Q: What does r2SCAN give for cubic TiTaFeIr [#216]?
A: The ρ_calc is 13.29 g/cc, the mean nearest-neighbor separation is 2.684 Å, the cell parameter a is 6.199 Å and the mean bond length between the Ir site and its 8 nearest neighbours is 2.684 Å.

Task: estimate the r2SCAN result for triclinic Ir2RhSe8 [#2].
Answer: ρ_calc 8.514 g/cc, mean nearest-neighbor separation 2.465 Å, cell parameter a 6.016 Å, b lattice parameter 6.016 Å, c-axis lattice parameter 6.032 Å and average distance from the Se site to its first coordination shell 2.494 Å

Q: What does PBEsol give for tetragonal W2MnRu3 [#123] (remark: not the ground state)?
A: The ρ_calc is 14.64 g/cc, the mean nearest-neighbor separation is 2.618 Å, the cell parameter a is 2.716 Å, the c-axis lattice parameter is 11.16 Å and the mean bond length between the W site and its 14 nearest neighbours is 2.885 Å.

Task: estimate the PBEsol result for tetragonal Cs2CuH4 [#139].
Answer: ρ_calc 3.487 g/cc, mean nearest-neighbor separation 2.012 Å, cell parameter a 6.266 Å, c-axis lattice parameter 8.088 Å and mean bond length between the Cu site and its 4 nearest neighbours 1.592 Å